| Crystal | Space group | Case | expt. | Functional | Remark | Result |
|---|---|---|---|---|---|---|
| Cr4HfW | F-43m | - | - | MS0 | - | near-Fermi-level density of states (DOS, window half-width ≈ 0.4 eV) 0.889 states/eV per atom |
| laurite (RuS2) | - | - | band gap = 1.4 eV (laurite, approximate value) | LAK | - | calculated largest gap near E_F 1.085 eV; calculated ε(lowest unoccupied) − ε(highest occupied) 1.085 eV |
| IrSb2Zr6 | P31m | neutral Zr self-interstitial, vs. pure elements, 27 atoms/cell | - | PET-OMat-S (machine-learned potential) | - | energy of formation 4.24 eV |
| AgBaFS | P4/nmm | (100) slab, film thickness 4.2 Å | - | HSE06 | - | calculated direct gap E_g,dir 2.277 eV |
| CaO2 | - | (001) slab, about 14 Å thick, with barium in place of the outermost calcium | - | HISS | - | E_vac − E_VBM 2.66 eV |
| Nb2O8ScY | I-4 | - | - | LDA | doubtful: it includes the strain energy of another functional's geometry | ΔE_f -3.51 eV/atom |
| C2Cr3 | Cmcm | (110) slab, film thickness 8.0 Å | - | PBEsol+DMFT | - | max. long-lived d moment (PM state) 0.732 μ_B; maximum instantaneous local moment of a d shell 2.121 μ_B; m*/m_band 1.448 |
| Al2Ga5Sb7 | R3m | neutral Al antisite on the Sb site (site 6 of 7), vs. pure elements, 42 atoms/cell | - | rev-vdW-DF2 | doubtful: it includes the strain energy of another functional's geometry | energy of formation 1.30 eV |
| PtAl4Si | R-3m | neutral Al-on-Si antisite, 24-atom cell | - | r2SCAN | doubtful | near-Fermi-level density of states (DOS, window half-width ≈ 0.4 eV) 0.314 states/eV per atom |
| AgCu4Gd | F-43m | substitutional Li on the Cu site, 1 out of 16 | - | r2SCAN | - | near-Fermi-level density of states (DOS, window half-width ≈ 0.4 eV) 0.441 states/eV per atom; DOS spin polarization near E_F -8.71 %; net magnetic moment of the simulation cell (spin only) 29.47 μ_B; largest local spin magnetic moment μ_spin 6.855 μ_B |
| Bi9La2Sr | P4/mmm | neutral La self-interstitial, vs. pure elements, 24 atoms/cell | - | vdW-DF2 | doubtful: it includes the strain energy of another functional's geometry | energy of formation 3.09 eV |
| CdGeNa2O4 | I-4 | (100) slab, film thickness 12.8 Å | - | LDA | - | E_vac − E_VBM 6.23 eV |